Q: What does DFT-r2SCAN give for Al$_{2}$InP$_{2}$Sb (Cm)?
A: The minimum first-shell distance around Sb is 2.624 Å and the longest Sb bond length in the first coordination shell is 2.805 Å.

Task: estimate the DFT-r2SCAN result for Br$_{2}$CaCl$_{4}$SbTl (C2).
Answer: minimum first-shell distance around Sb 2.662 Å and longest Sb bond length in the first coordination shell 2.822 Å

Q: What does DFT-r2SCAN give for AsIn$_{6}$P$_{4}$Sb (Cm)?
A: The minimum first-shell distance around Sb is 2.735 Å and the longest Sb bond length in the first coordination shell is 2.774 Å.

Task: estimate the r2SCAN+D3(BJ) result for BiSbTe$_{5}$ (Cm).
Answer: minimum first-shell distance around Sb 2.872 Å and longest Sb bond length in the first coordination shell 3.475 Å

Q: What does DFT-r2SCAN give for Ba2AgAuSb2 (Pc)?
A: The minimum first-shell distance around Sb is 2.755 Å and the longest Sb bond length in the first coordination shell is 2.783 Å.